DFT results

a-InGaZnO4 at a low density of 5.24 g/cm³, Ga atom (bonded to 4 O at 1.82 to 1.89 Å), sample 8, generated by quenching, no defect introduced by r²SCAN with semicore states (remark: such values missed their lab check; a learned potential made the glass) => ⁷¹Ga QCC (C_Q) 12.3 MHz